With r²SCAN, we obtain for Li2(BF4)F in P-1 a nuclear quadrupole resonance (NQR) frequency of lithium-7 of 0.221 MHz and a ⁷Li quadrupolar coupling constant of 0.441 MHz.